DFT results

Ag4TeS5 (space group #87) by BEEF-vdW (remark: doubtful: it includes the strain energy of another functional's geometry) -> formation energy 0.0 eV/atom
SrCoGe2O6 (space group C2/c) by r²SCAN+rVV10 -> largest spin moment on one atom 2.667 μB
Sc8C3Se4O (space group #166), Br atom occupying a Se lattice site (site 1 of 2), 1 of 8 replaced by r²SCAN+SOC -> density of states within about 0.4 eV of the Fermi level 0.319 states/eV per atom
stannite Cu2ZnGeS4 (space group I-42m), Pt substituting for Zn, 1 in 4 by r2SCAN -> lattice constant a 5.299 Å, lattice constant c 10.57 Å, mean distance from the doped site to its 4 nearest neighbours 2.347 Å, change in volume per atom 0.166 %